First-principles data

| crystal | symmetry | functional | result |
|---|---|---|---|
| HfTa3Mn8 | P3m1 | AM05 | density of states within about 0.4 eV of the Fermi level 1.272 states/eV per atom |
| Cr2AgS4 | C2/m | DFT (r2SCAN) | shortest distance between two atoms 2.357 Å |
| LaTaO4 | I41/a | hybrid DFT (HSE06) | calculated smallest direct gap 6.382 eV |
| Cs2CaCl2I2 | I4/mmm | DFT (r2SCAN) | formation energy -2.3 eV/atom |